{"compound": "Ru₅Pt₃", "space_group": "Amm2, orthorhombic", "method": "DFT (PBEsol)", "DOS near E_F (about ±0.2 eV) [states/eV per atom]": 1.279, "arithmetic mean of the Voigt and Reuss shear moduli [GPa]": 129.9, "Young's modulus E in the Hill approximation [GPa]": 343.8, "Poisson's ratio ν_H in the Hill approximation": 0.324, "longitudinal wave velocity of the polycrystalline aggregate [km/s]": 5.540, "transverse sound velocity v_t of the polycrystalline aggregate [km/s]": 2.830}